First-principles data

| crystal | space group | case | method | remark | maximum stable charge state, q_max [e] | minimum stable charge q_min [e] |
|---|---|---|---|---|---|---|
| sphalerite (zinc sulfide) | - | substitutional Ta impurity at the Zn site | HSE | - | 3 | 0.00 |
| ordered In0.5Al0.5P | P-4m2 | substitutional Ba impurity at the In site | r2SCAN with HSE06 band edges | this method missed its lab check | 1 | -1 |